Calculated properties

Compound  Space group  Theory  Remark  Formation energy [eV per atom]
orthorhombic C1 Mg3 O1  Cmme, No. 67  MACE-MPA-0 (machine-learned potential)  -  -0.56
monoclinic Ag5 In3 O4  Cm, No. 8  PBEsol  -  -0.23
trigonal C1 Ge1 Si1 Sn1  P3m1, No. 156  MS2  doubtful: it includes the strain energy of another functional's geometry  0.55
orthorhombic Cu1 H4 Zn1  Cmmm, No. 65  PBE  -  0.31
rhombohedral Al4 Ni1 Ru1  R-3m, No. 166  PBE  doubtful: it includes the strain energy of another functional's geometry  -0.37
rhombohedral Al5 As5 B2 P2  R3m, No. 160  PBE  -  -0.23
monoclinic Hf1 O8 Ti2 Zr1  Pm, No. 6  PBE  -  -3.20
GeSi9  R3m  r2SCAN+rVV10  doubtful: it includes the strain energy of another functional's geometry  0.01
trigonal Ag6 Al3 Au5  P3m1, No. 156  PBEsol  -  -0.09
trigonal Ag2 Au7 Bi1 Sn2  P3m1, No. 156  PW91  doubtful: it includes the strain energy of another functional's geometry  -0.02
Hf4Al3C6  P63/mmc  r2SCAN  -  -0.86
tetragonal F5 Fe1 Rb3  P4/mbm, No. 127  PBE+U  -  -2.78